DFT results

Formula	Space group	Functional	Result
triclinic C$_3$H$_6$LiO$_7$P	P-1, no. 2	r2SCAN+rVV10	electrons per atom (filled shells, O 2p) 4.9; band centre from the valence band top (filled shells, O 2p) -3.54 eV
orthorhombic HfBi$_2$F$_{11}$	Ibam, no. 72	DFT (r2SCAN)	electrons per atom (filled shells, Bi 6s) 1.7; band centre from the Fermi level (filled shells, Bi 6s) -7.39 eV; electrons per atom (filled shells, Bi 6p) 0.9; band centre from the Fermi level (filled shells, Bi 6p) -4.78 eV; electrons per atom (filled shells, Hf 5d) 1.4; band centre from the Fermi level (filled shells, Hf 5d) -4.22 eV
monoclinic In$_2$Tl$_3$Br$_6$	C2/m, no. 12	r2SCAN+rVV10	electrons per atom (filled shells, Tl 6s) 1.9; band centre from the Fermi level (filled shells, Tl 6s) -5.55 eV; electrons per atom (filled shells, Tl 6p) 0.8; electrons per atom (filled shells, In 5s) 1.4; band centre from the Fermi level (filled shells, In 5s) -4.72 eV; electrons per atom (filled shells, In 5p) 1.3
monoclinic K$_2$CN$_4$O$_5$	P2$_1$/c, no. 14	DFT (r2SCAN)	electrons per atom (filled shells, O 2p) 4.6; band centre from the valence band top (filled shells, O 2p) -2.84 eV
monoclinic SnPuNa$_2$Te$_4$	P2/m, no. 10	r2SCAN+rVV10	electrons per atom (filled shells, Te 5s) 1.7; band centre from the Fermi level (filled shells, Te 5s) -10.66 eV; electrons per atom (filled shells, Te 5p) 4.6; band centre from the Fermi level (filled shells, Te 5p) -2.08 eV
tetragonal Al$_4$CoLa$_2$Ge$_2$	I4/mmm, no. 139	DFT (r2SCAN)	electrons per atom (filled shells, Al 3p) 2.0; band centre from the Fermi level (filled shells, Al 3p) -3.74 eV; electrons per atom (filled shells, Ge 4s) 1.3; band centre from the Fermi level (filled shells, Ge 4s) -8.60 eV; electrons per atom (filled shells, Ge 4p) 2.8; band centre from the Fermi level (filled shells, Ge 4p) -2.79 eV
orthorhombic YbEr$_2$Se$_4$	Pnma, no. 62	r2SCAN+rVV10	electrons per atom (filled shells, Er 5d) 1.8; electrons per atom (filled shells, Yb 5d) 1.6; electrons per atom (filled shells, Yb 4f) 13.6; band centre from the Fermi level (filled shells, Yb 4f) -0.09 eV; electrons per atom (filled shells, Se 4p) 4.6; band centre from the Fermi level (filled shells, Se 4p) -3.82 eV
orthorhombic Ti$_{13}$Si$_3$	Pmm2, no. 25	DFT (r2SCAN)	electrons per atom (filled shells, Ti 3d) 3.0; band centre from the Fermi level (filled shells, Ti 3d) -1.36 eV; electrons per atom (filled shells, Si 3p) 3.3; band centre from the Fermi level (filled shells, Si 3p) -3.31 eV
cubic IrRhHfSc	F-43m, no. 216	DFT (r2SCAN)	electrons per atom (filled shells, Ir 5d) 8.0; band centre from the Fermi level (filled shells, Ir 5d) -3.57 eV
orthorhombic titanium trisulphide	Cmcm, no. 63	r2SCAN+rVV10	electrons per atom (filled shells, Ti 3d) 2.7; band centre from the valence band top (filled shells, Ti 3d) -2.76 eV; electrons per atom (filled shells, S 3p) 4.4; band centre from the valence band top (filled shells, S 3p) -3.53 eV
tetragonal Ga$_4$IrNi$_3$	I4/mmm, no. 139	DFT (r2SCAN)	electrons per atom (filled shells, Ga 4p) 2.3; band centre from the Fermi level (filled shells, Ga 4p) -5.01 eV
LaY15Sc4	P4/mmm	DFT (r2SCAN)	electrons per atom (filled shells, Sc 3d) 1.6; band centre from the Fermi level (filled shells, Sc 3d) -0.83 eV
MoFeRh2	I4/mmm	DFT (r2SCAN)	electrons per atom (filled shells, Mo 4d) 5.2; band centre from the Fermi level (filled shells, Mo 4d) -3.02 eV; electrons per atom (filled shells, Fe 3d) 6.5; band centre from the Fermi level (filled shells, Fe 3d) -3.12 eV; electrons per atom (filled shells, Rh 4d) 8.2; band centre from the Fermi level (filled shells, Rh 4d) -3.11 eV
orthorhombic Hg$_2$P$_3$Br	Pbcn, no. 60	DFT (r2SCAN)	electrons per atom (filled shells, Hg 5d) 9.9; band centre from the valence band top (filled shells, Hg 5d) -6.76 eV; electrons per atom (filled shells, P 3p) 3.6; electrons per atom (filled shells, Br 4p) 5.7; band centre from the valence band top (filled shells, Br 4p) -1.93 eV
rhombohedral Ba$_7$SnB$_6$O$_{18}$	R-3, no. 148	DFT (r2SCAN)	electrons per atom (filled shells, B 2p) 1.1; band centre from the valence band top (filled shells, B 2p) -3.86 eV; electrons per atom (filled shells, O 2p) 5.1; band centre from the valence band top (filled shells, O 2p) -2.31 eV
La3Pd12Ga	P4/mmm	DFT (r2SCAN)	electrons per atom (filled shells, Ga 4s) 1.3; band centre from the Fermi level (filled shells, Ga 4s) -6.25 eV; electrons per atom (filled shells, Ga 4p) 1.8; band centre from the Fermi level (filled shells, Ga 4p) -3.92 eV